GdYH4 in No. 123 | DFT (r2SCAN) | highest magnetic moment on any atom: 6.90 Bohr magnetons | Js: 0.00 T | magnitude of the spin polarization at the Fermi level: 0.0 % | E(lowest non-FM order) − E(FM): -4 meV per magnetic atom
Li3V2O5 in No. 2 | DFT (r2SCAN) | volume per atom: 8.4 Å3/atom
ThMnNi4 in No. 51 | DFT (r2SCAN) | density: 9.98 g cm⁻³ | energy relative to competing phases: 7 meV atom⁻¹ | cohesive energy: 4.99 eV atom⁻¹ | electronic density of states at the Fermi level N(EF): 0.54 per eV per atom
Ba2TiGeO6 in No. 225 | DFT (r2SCAN) | density: 6.61 g cm⁻³ | energy relative to competing phases: 71 meV atom⁻¹ | cohesive energy: 5.85 eV atom⁻¹
Ti3As2Te2 in No. 166 | linear response in PBEsol | electron-phonon coupling strength: 0.41
K2LiFe3Se4 in Cm | DFT (r2SCAN) | volume per atom: 22.2 Å3/atom
LuYTaVO8 in No. 5 | DFT (r2SCAN) | calculated E_gap: 3.03 eV
fluorite-type CoH2 | DFT (r2SCAN) | net magnetization: 0.00 μB/atom